Calculated properties

compound; symmetry; theory; onset of direct absorption at 1 per μm [eV]; calculated onset above band gap [eV]; onset of direct absorption at 10 per μm [eV]; direct absorption at 589 nm [per μm]; efficiency of an ideal solar cell 0.5 μm thick by direct absorption [%]
C2H12Cl6N6Sn; #15; r2SCAN+rVV10 shifted to the HSE06 gap; 4.76; 0.63; 5.15; 0.00; 0.0
Mg2VBr6; #12; r2SCAN+U+rVV10 shifted to the HSE06 gap; 4.58; 0.21; 5.75; 0.00; 0.0
Ba3CaU2O9; #164; r2SCAN+U shifted to the HSE06 gap; 5.23; 1.40; 5.51; 0.00; 0.1
Cs3ScTa2O8; #164; r2SCAN shifted to the HSE06 gap; 6.23; 0.16; 6.62; 0.00; 0.0